r2SCAN on PBEsol geometries run on Ta2N [P-3m1], randomly placed Al atoms on Ta sites, 3.0 per 100 lattice sites, or 5% of the Ta sites finished: approx. Ta share of PDOS(EF) = 94 %, approx. N share of PDOS(EF) = 6 %, approx. Al share of PDOS(EF) = 0.0 %
r2SCAN on PBEsol geometries run on ruthenium monoaluminide (RuAl) [Pm3̄m], randomly distributed C interstitials, 11.8 per 100 lattice sites finished: approx. Ru share of PDOS(EF) = 87 %, approx. Al share of PDOS(EF) = 4 %, approx. C share of PDOS(EF) = 9 %
r2SCAN on PBEsol geometries run on amorphous ZrAl, melt-quenched (remark: a learned potential made the glass) finished: estimated proportion of the projected density of states (PDOS) at EF due to Zr = 92 %, estimated proportion of the projected density of states (PDOS) at EF due to Al = 8 %
r2SCAN on PBEsol geometries run on titanium disilicide (TiSi₂) [Fddd], randomly distributed B_Si substitutional defects, 11.9 per 100 lattice sites, or 18% of the Si sites finished: approx. Ti share of PDOS(EF) = 82 %, approx. Si share of PDOS(EF) = 14 %, approx. B share of PDOS(EF) = 4 %
r2SCAN on PBEsol geometries run on wolfram (W) [Im3̄m], randomly distributed P_W substitutional defects, 6.0 per 100 lattice sites finished: approx. W share of PDOS(EF) = 98 %, approx. P share of PDOS(EF) = 2 %